DFT results

[r²SCAN + SOC] Ba2GaSbS5 [Pnma, orthorhombic]: spin-splitting energy ΔE (VB) = 0.00 meV, valence-band spin-splitting coefficient α = 0.00 eV Å, spin splitting of the conduction band = 0.00 meV, spin-splitting parameter α of the conduction band = 0.00 eV Å
[r²SCAN + SOC] RbK3Mg2Ge2 [Pm, monoclinic]: spin-splitting energy ΔE (VB) = 0.00 meV, spin splitting of the conduction band = 0.00 meV, spin-splitting parameter α of the conduction band = 0.06 eV Å